DFT results

We ran rev-vdW-DF2 on HCOOH on EtCp-precovered Ru(0001) (1.3 EtCp/nm²) (in-plane cell area 1.59 nm²) and found that its d(O_ads–Ru_surf), shortest is 2.20 angstrom, its longest intra-adsorbate O-C bond length is 1.31 angstrom, its C–H bond length in the adsorbate is 1.10 angstrom and its O–H bond length in the adsorbate is 1.04 angstrom.